Compound & Space group & Theory & Total magnetic moment per atom [μ_B/atom] \\
\hline
Tl5VO5 & P21 & r²SCAN+rVV10 & 0.0 \\